wurtzite gallium mononitride, S_N–V_Ga pair, charge -1, spin 1/2, about C1 symmetry, nucleus: Ga with 4 N at 1.92 to 1.95 Å, 1.94 Å from the atom with the most spin
functional: hybrid DFT (HSE06)
remark: the isotropic part lacks core polarization
principal ⁶⁹Ga hyperfine value (smallest in size): -90.1 MHz
principal ⁶⁹Ga hyperfine value (middle in size): -98.2 MHz
principal ⁶⁹Ga hyperfine value (largest in size): -102 MHz